trigonal lithium hafnium nitride Li2HfN2 (P-3m1) (bands: hse06, direction: fastest, kelvin: 300, field: 100, length: 50, alpha: 0.91) was studied in ensemble Monte Carlo (on r2SCAN's valleys corrected by HSE06, with an input set by hand) (remark: with an input chosen by hand), where its electron mobility along the field by Monte Carlo equals 59 cm²/(V s). Within ensemble Monte Carlo (on r2SCAN's valleys corrected by HSE06), BaCu2Se2 (I4/mmm) is found to have an electron mobility along the field by Monte Carlo of 120 cm²/(V s) and a mean velocity of electrons over their first 50 nm at 100 kV/cm of 1.15 10⁷ cm/s. trigonal magnesium beryllium nitride MgBe2N2 (P-3m1) (bands: hse06, direction: fastest, kelvin: 300, field: 100, length: 50, alpha: 0.73) was studied in ensemble Monte Carlo (on r2SCAN's valleys corrected by HSE06, with an input set by hand) (remark: with an input chosen by hand), where its electron mobility along the field by Monte Carlo equals 240 cm²/(V s). Within ensemble Monte Carlo (on r2SCAN's valleys corrected by HSE06), AlSiO3 (P-31m) is found to have an electron mobility along the field by Monte Carlo of 35 cm²/(V s), a mean energy of electrons at 100 kV/cm of 0.043 eV, a mean velocity of electrons over their first 50 nm at 100 kV/cm of 0.27 10⁷ cm/s and a drift velocity of electrons at 100 kV/cm of 0.28 10⁷ cm/s. Within ensemble Monte Carlo (on r2SCAN's valleys corrected by HSE06, with an input set by hand), cubic copper scandium sulfide CuSc5S8 (F-43m) (bands: hse06, direction: fastest, kelvin: 300, field: 100, length: 50, mass: 1.11) (remark: with an input chosen by hand) is found to have an electron mobility along the field by Monte Carlo of 25 cm²/(V s). Within ensemble Monte Carlo (on r2SCAN's valleys corrected by HSE06), rhombohedral yttrium aluminum selenide YAlSe3 (R3m) (bands: hse06, direction: fastest, kelvin: 300, field: 100, length: 50) is found to have an electron mobility along the field by Monte Carlo of 360 cm²/(V s). GaAl3P4 (P-43m) (bands: r2scan, direction: fastest, kelvin: 300, field: 100, length: 50) was studied in Monte Carlo on r2SCAN's valleys, where its electron mobility along the field by Monte Carlo equals 260 cm²/(V s). Within ensemble Monte Carlo (on r2SCAN's valleys corrected by HSE06, with an input set by hand), alpha-SnSe (Pnma) (bands: hse06, direction: fastest, kelvin: 300, field: 100, length: 50, screening: 0.074, height: 0.02) (remark: with an input chosen by hand, with couplings borrowed from higher states) is found to have an electron mobility along the field by Monte Carlo of 130 cm²/(V s). Within ensemble Monte Carlo (on r2SCAN's valleys corrected by HSE06), hexagonal Al2TeSe (P-6m2) is found to have an electron mobility along the field by Monte Carlo of 77 cm²/(V s), a mean energy of electrons at 20 kV/cm of 0.040 eV, a mean velocity of electrons over their first 50 nm at 20 kV/cm of 0.14 10⁷ cm/s and a drift velocity of electrons at 20 kV/cm of 0.142 10⁷ cm/s. tetragonal Zn2GeSe4 (I-42m) (bands: r2scan, direction: fastest, kelvin: 300, field: 100, length: 50) was studied in Monte Carlo on r2SCAN's valleys, where its electron mobility along the field by Monte Carlo equals 200 cm²/(V s). Within ensemble Monte Carlo (on r2SCAN's valleys corrected by HSE06), rhombohedral tin oxide Sn2O3 (R-3) is found to have an electron mobility along the field by Monte Carlo of 100 cm²/(V s), a mean energy of electrons at 300 kV/cm of 0.086 eV, a mean velocity of electrons over their first 50 nm at 300 kV/cm of 1.09 10⁷ cm/s and a drift velocity of electrons at 300 kV/cm of 1.12 10⁷ cm/s. Within ensemble Monte Carlo (on r2SCAN's valleys corrected by HSE06), tetragonal calcium gold oxide CaAu2O4 (I41/a) is found to have an electron mobility along the field by Monte Carlo of 12 cm²/(V s), a mean energy of electrons at 300 kV/cm of 0.050 eV, a mean velocity of electrons over their first 50 nm at 300 kV/cm of 0.277 10⁷ cm/s and a drift velocity of electrons at 300 kV/cm of 0.28 10⁷ cm/s. Within ensemble Monte Carlo (on r2SCAN's valleys corrected by HSE06), SrCaP2 (P-62m) is found to have an electron mobility along the field by Monte Carlo of 250 cm²/(V s). tetragonal Cu2BeGeS4 (I-4) (bands: hse06, direction: fastest, kelvin: 300, field: 100, length: 50) was studied in ensemble Monte Carlo (on r2SCAN's valleys corrected by HSE06), where its electron mobility along the field by Monte Carlo equals 210 cm²/(V s). Within ensemble Monte Carlo (on r2SCAN's valleys corrected by HSE06, with an input set by hand), tetragonal MgHgGe2P4 (I-4) (bands: hse06, direction: fastest, kelvin: 300, field: 100, length: 50, height: 0.28) (remark: with an input chosen by hand) is found to have an electron mobility along the field by Monte Carlo of 2200 cm²/(V s). orthorhombic strontium calcium oxide SrCa3O4 (Cmmm) (bands: hse06, direction: fastest, kelvin: 300, field: 300, length: 50) was studied in ensemble Monte Carlo (on r2SCAN's valleys corrected by HSE06), where its electron mobility along the field by Monte Carlo equals 63 cm²/(V s).